First-principles data

Calculations on MgAu2RhO4 in P2/m with DFT (r2SCAN) yield a formation energy from the elements of -1.15 eV per atom.